## Hf$_9$Mg$_5$N$_{14}$ [C2/m]
r2SCAN results
minimum plasma energy over polarizations: 4.10 eV
intermediate-to-maximum principal plasma frequency ratio: 0.95
solar absorptance of a flat surface: 50 %
T$_{vis}$ (daylight, 200 nm thick film): 19 %
−ε′/ε″ (555 nm): 0.00
optical reflectivity at a wavelength of 555 nm: 5 %

## Cu$_6$Ge$_{19}$O$_{32}$ [P2/m], wavelength: 555, thickness: 200
r2SCAN results
minimum plasma energy over polarizations: 0.16 eV
intermediate-to-maximum principal plasma frequency ratio: 0.85
optical reflectivity at a wavelength of 555 nm: 31 %
−ε′/ε″ (555 nm): 0.00
lightness L*: 62
CIELAB a*: 3

## SSiY [P3m1], wavelength: 633, thickness: 10
PBEsol results
minimum plasma energy over polarizations: 0.37 eV
intermediate-to-maximum principal plasma frequency ratio: 1
transparency bandwidth above the lowest plasmon energy: 0.00 eV
optical reflectivity at a wavelength of 633 nm: 14 %
−ε′/ε″ (633 nm): 0.00
lightness L*: 49

## N$_{18}$Sc$_8$Ti$_9$Zn [R3m]
r2SCAN results
minimum plasma energy over polarizations: 1.27 eV
intermediate-to-maximum principal plasma frequency ratio: 1
solar absorptance of a flat surface: 50 %
T$_{vis}$ (daylight, 10 nm thick film): 68 %
−ε′/ε″ (633 nm): 0.00
optical reflectivity at a wavelength of 633 nm: 16 %

## Cu$_3$GaS$_4$ [P$\bar{4}$3m]
r2SCAN results
minimum plasma energy over polarizations: 3.64 eV
intermediate-to-maximum principal plasma frequency ratio: 1
solar absorptance of a flat surface: 50 %
T$_{vis}$ (daylight, 10 nm thick film): 90 %
−ε′/ε″ (633 nm): 0.00
optical reflectivity at a wavelength of 633 nm: 13 %

## Al$_2$Mg$_{15}$N$_2$ [P3m1], wavelength: 800, thickness: 10
r2SCAN results
minimum plasma energy over polarizations: 0.16 eV
intermediate-to-maximum principal plasma frequency ratio: 1
optical reflectivity at a wavelength of 800 nm: 90 %
−ε′/ε″ (800 nm): 2.39
lightness L*: 96
CIELAB a*: 0.00

## N$_4$Nb$_3$ [Pm$\bar{3}$m]
r2SCAN results
minimum plasma energy over polarizations: 7.07 eV
intermediate-to-maximum principal plasma frequency ratio: 1
solar absorptance of a flat surface: 37 %
T$_{vis}$ (daylight, 10 nm thick film): 24 %
−ε′/ε″ (633 nm): 0.00
optical reflectivity at a wavelength of 633 nm: 39 %

## NOY$_2$ [I4$_1$/amd]
r2SCAN results
minimum plasma energy over polarizations: 5.49 eV
intermediate-to-maximum principal plasma frequency ratio: 1
solar absorptance of a flat surface: 23 %
T$_{vis}$ (daylight, 10 nm thick film): 89 %
−ε′/ε″ (633 nm): 5.62
optical reflectivity at a wavelength of 633 nm: 88 %

## rock-salt thorium nitride, wavelength: 633, thickness: 10
r2SCAN results
minimum plasma energy over polarizations: 6.67 eV
intermediate-to-maximum principal plasma frequency ratio: 1
transparency bandwidth above the lowest plasmon energy: 0.00 eV
optical reflectivity at a wavelength of 633 nm: 67 %
−ε′/ε″ (633 nm): 1.31
lightness L*: 80

## O$_6$Sr$_2$VW [P4/mmm]
r2SCAN results
minimum plasma energy over polarizations: 1.10 eV
intermediate-to-maximum principal plasma frequency ratio: 1
solar absorptance of a flat surface: 55 %
T$_{vis}$ (daylight, 10 nm thick film): 94 %
−ε′/ε″ (633 nm): 1.23
optical reflectivity at a wavelength of 633 nm: 53 %

## Sc4CO3 [Pm-3m]
r2SCAN results
minimum plasma energy over polarizations: 5.03 eV
intermediate-to-maximum principal plasma frequency ratio: 1
solar absorptance of a flat surface: 42 %
T$_{vis}$ (daylight, 10 nm thick film): 76 %
−ε′/ε″ (633 nm): 1.40
optical reflectivity at a wavelength of 633 nm: 61 %

## O$_{16}$Sc$_{11}$Zr [I4/mmm]
r2SCAN results
minimum plasma energy over polarizations: 2.35 eV
intermediate-to-maximum principal plasma frequency ratio: 1
solar absorptance of a flat surface: 38 %
T$_{vis}$ (daylight, 10 nm thick film): 90 %
−ε′/ε″ (633 nm): 3.03
optical reflectivity at a wavelength of 633 nm: 74 %

## CuLiSi [Pnma], wavelength: 532, thickness: 10
PBEsol results
minimum plasma energy over polarizations: 3.96 eV
intermediate-to-maximum principal plasma frequency ratio: 0.87
transparency bandwidth above the lowest plasmon energy: 0.00 eV
optical reflectivity at a wavelength of 532 nm: 69 %
−ε′/ε″ (532 nm): 0.83
lightness L*: 87

## In$_3$O$_6$Sn [R3]
r2SCAN results
minimum plasma energy over polarizations: 3.17 eV
intermediate-to-maximum principal plasma frequency ratio: 1
solar absorptance of a flat surface: 61 %
T$_{vis}$ (daylight, 10 nm thick film): 96 %
−ε′/ε″ (633 nm): 0.00
optical reflectivity at a wavelength of 633 nm: 3 %

## MgNOTi [P4/mmm]
r2SCAN results
minimum plasma energy over polarizations: 2.30 eV
intermediate-to-maximum principal plasma frequency ratio: 1
solar absorptance of a flat surface: 46 %
T$_{vis}$ (daylight, 10 nm thick film): 89 %
−ε′/ε″ (633 nm): 2.17
optical reflectivity at a wavelength of 633 nm: 53 %

## H$_7$In$_6$O$_{14}$Sn [P1], wavelength: 633, thickness: 10
r2SCAN results
minimum plasma energy over polarizations: 2.22 eV
intermediate-to-maximum principal plasma frequency ratio: 0.91
transparency bandwidth above the lowest plasmon energy: 3.63 eV
optical reflectivity at a wavelength of 633 nm: 2 %
−ε′/ε″ (633 nm): 0.00
lightness L*: 23